DFT results

Co2Ir2Ni [Cm] | PET-OMat-S (machine-learned potential) | E_form 0.0 eV/atom